Computed values

| Crystal | System | Method | Remark | Static relative permittivity ε_r normal to c at constant strain | ε_∥(0) for E ∥ c at fixed strain |
|---|---|---|---|---|---|
| scandium-doped wurtzite AlN (41.7% of cation sites) | (0001) epitaxial film, -1% biaxial strain, alloy modeled by one Al28Sc20N48 SQS | DFT-PBEsol | not checked against measurements | 10.25 | 14.16 |
| Be/O co-substituted wurtzite AlN (2.08% of cation sites Be, 2.08% of anion sites O) | fully relaxed, single Al47BeN47O SQS | DFT-PBEsol | - | 8.28 | 9.78 |
| Ca and Ti co-doped wurtzite AlN (8.33% and 8.33% of cation sites, respectively) | (0001) epitaxial film, -2% biaxial strain, alloy modeled by one Al40Ca4Ti4N48 SQS | DFT (r2SCAN) | not checked against measurements | 8.75 | 10.98 |
| boron-doped wurtzite Al0.67Sc0.33N (12.5% of cation sites) | fully relaxed, single Al26Sc16B6N48 SQS | DFT (r2SCAN) | - | 10.62 | 16.46 |
| calcium-doped wurtzite ZnO (33.3% of cation sites) | fully relaxed, single Zn32Ca16O48 SQS | hybrid DFT (HSE06) | not checked against measurements | 7.99 | 10.41 |
| Ca and Si co-doped wurtzite GaN (12.5% and 12.5% of cation sites, respectively) | fully relaxed, single Ga36Ca6Si6N48 SQS | DFT-PBEsol | not checked against measurements | 11.07 | 11.80 |
| Ca and Hf co-doped wurtzite Al0.67Sc0.33N (8.33% and 8.33% of cation sites, respectively) | fully relaxed, single Al24Sc16Hf4Ca4N48 SQS | DFT (LDA) | - | 10.70 | 21.51 |
| Mg and Si co-doped wurtzite AlN (8.33% and 8.33% of cation sites, respectively) | (0001) epitaxial film, 0% biaxial strain, alloy modeled by one Al40Mg4Si4N48 SQS | r2SCAN+rVV10 | not checked against measurements | 7.94 | 9.31 |
| Mg/O co-substituted wurtzite Al0.75Sc0.25N (2.08% of cation sites Mg, 2.08% of anion sites O) | fully relaxed, single Al35Sc12MgN47O SQS | r2SCAN+rVV10 | - | 9.04 | 12.01 |
| scandium-doped wurtzite AlN (37.5% of cation sites) | fully relaxed, single Al30Sc18N48 SQS | DFT-PBEsol | - | 10.14 | 14.35 |
| Li and Sc co-doped wurtzite ZnO (8.33% and 8.33% of cation sites, respectively) | fully relaxed, single Zn40Li4Sc4O48 SQS | r2SCAN+rVV10 | not checked against measurements | 8.65 | 11.11 |
| yttrium-doped wurtzite Ga0.75Sc0.25N (12.5% of cation sites) | fully relaxed, single Ga30Sc12Y6N48 SQS | DFT-PBEsol | not checked against measurements | 11.76 | 16.03 |
| wurtzite AlN with Cr on 16.7% of the cation sites | stress-free, one quasi-random Al40Cr8N48 cell | DFT (r2SCAN) | the gap is narrow, which makes responses unsure | 11.68 | 13.26 |
| indium-doped wurtzite Al0.67Sc0.33N (16.7% of cation sites) | fully relaxed, single Al24Sc16In8N48 SQS | r2SCAN+rVV10 | - | 9.94 | 13.19 |
| wurtzite ZnO with Li on 25% of the cation sites and Ga on 25% of the cation sites | stress-free, one quasi-random Zn24Li12Ga12O48 cell | r2SCAN+rVV10 | not checked against measurements | 8.75 | 9.31 |
| Ga and Gd co-doped wurtzite AlN (16.7% and 16.7% of cation sites, respectively) | fully relaxed, single Al32Ga8Gd8N48 SQS | DFT (r2SCAN) | - | 9.80 | 11.63 |
| wurtzite AlN with Mg on 25% of the cation sites and Ta on 12.5% of the cation sites | (0001) film at -3% biaxial strain, one quasi-random Al30Mg12Ta6N48 cell | DFT-PBEsol | not checked against measurements | 9.28 | 11.10 |
| Mg and Ge co-doped wurtzite AlN (25% and 25% of cation sites, respectively) | fully relaxed, single Al24Mg12Ge12N48 SQS | DFT-PBEsol | - | 9.13 | 10.37 |
| cadmium-doped wurtzite ZnO (16.7% of cation sites) | fully relaxed, single Zn40Cd8O48 SQS | r2SCAN+rVV10 | not checked against measurements | 9.35 | 10.21 |
| Sr and Zr co-doped wurtzite GaN (25% and 25% of cation sites, respectively) | fully relaxed, single Ga24Sr12Zr12N48 SQS | DFT (r2SCAN) | not checked against measurements | 14.60 | 17.97 |
| wurtzite Al0.83Sc0.17N with O on 6.25% of the anion sites and compensating vacancies on 2.08% of the cation sites | stress-free, one quasi-random Al39Sc8N45O3 cell | r2SCAN+rVV10 | - | 8.41 | 12.03 |
| beryllium-doped wurtzite ZnO (25% of cation sites) | (0001) epitaxial film, +1% biaxial strain, alloy modeled by one Zn36Be12O48 SQS | DFT (r2SCAN) | not checked against measurements | 9.00 | 10.04 |
| wurtzite AlN with Zn on 4.17% of the cation sites and Ta on 2.08% of the cation sites | stress-free, one quasi-random Al45Zn2TaN48 cell | hybrid DFT (HSE06) | - | 8.04 | 9.68 |
| wurtzite AlN with Zn on 8.33% of the cation sites and Ti on 8.33% of the cation sites | (0001) film at 0% biaxial strain, one quasi-random Al40Zn4Ti4N48 cell | DFT (r2SCAN) | not checked against measurements | 8.78 | 11.48 |